Simulation summary

bare Ta(110) slab, surface Ta atom (bonded to H and 10 Ta; level with the adsorbate-free surface's top heavy atom; one of 4 alike) beside reacted SiH4 (split into SiH (on Ta) and 3 × H (on Ta)), adsorbed at an areal density of 0.81/nm²; PBEsol ΔSCF on r2SCAN+rVV10 geometries (remark: its lab check passed, but had no case like this; other products may be lower); core-level Ta 4f7/2 binding energy (from the Fermi level, calibrated to one measured line): 21.86 eV; core-level Ta 4f7/2 binding-energy shift (relative to the substrate's own line): 0.30 eV